Within r2SCAN+rVV10, Au_ad on free-standing ML BiOCl is found to have a most stable charge with Fermi level in mid gap of 1 e.